Computed values

Ag₁ on the siloxane-bridged α-quartz SiO2(0001) surface | r2SCAN+rVV10 (remark: the saddle is unconfirmed) | distance to the nearest O atom (at the easiest hop's saddle): 2.93 Å | height above the clean surface's outermost atom (at the easiest hop's saddle): 2.75 Å | Bader charge (at the easiest hop's saddle): 0.03 e | magnitude of its Hirshfeld spin moment (at the easiest hop's saddle): 0.89 μB
isolated Cr adatom on the bare MgO(100) surface | r2SCAN+rVV10 | distance to the nearest O atom (at the easiest hop's saddle): 2.79 Å | height above the clean surface's outermost atom (at the easiest hop's saddle): 2.41 Å | Bader charge (at the easiest hop's saddle): 0.01 e | magnitude of its Hirshfeld spin moment (at the easiest hop's saddle): 5.54 μB
Al/m-ZrO2(-111) (single adatom, clean surface) | r2SCAN+rVV10 | distance to the nearest O atom (at the easiest hop's saddle): 2.04 Å | height above the clean surface's outermost atom (at the easiest hop's saddle): 0.85 Å | Bader charge (at the easiest hop's saddle): 0.55 e | magnitude of its Hirshfeld spin moment (at the easiest hop's saddle): 0.29 μB
isolated Pd adatom on O-terminated TiN(111) (a full O monolayer in place of the next N layer) | r2SCAN+rVV10 (remark: an idealized termination) | distance to the nearest O atom (at its lowest site): 2.34 Å | height above the clean surface's outermost atom (at its lowest site): 1.52 Å | Bader charge (at its lowest site): 0.39 e | magnitude of its Hirshfeld spin moment (at its lowest site): 0.00 μB